{"compound": "Si dangling bond backed by two O and one Si near the SiO2/Si(111) interface", "system": "1.4 Å into the amorphous SiO2 from interface 1, total charge -1, reaction: Si-H + H in a bond of the channel → bare Si + H2", "method": "r2SCAN", "remark": "one path at one site in one model; the bonds that change differ from those named; a lower spin state wasn't relaxed; the same calculation in HSE06 missed its lab check", "E_a (forward) [eV]": 1.54}
{"compound": "regular Si-N bond near the interface of nitrided SiO2 on the polar faces of 4H-SiC", "system": "0.3 Å into the amorphous SiO2 from interface 1, the Si face, (0001), of 4H-SiC against nitrided SiO2, total charge 0, reaction: Si-N + HF → Si-F + H-N", "method": "HSE06", "remark": "one path at one site in one model; an end point may not be fully relaxed; more than one step, with one saddle converged; the path dips below its start; not checked against measurements", "E_a (forward) [eV]": 1.30}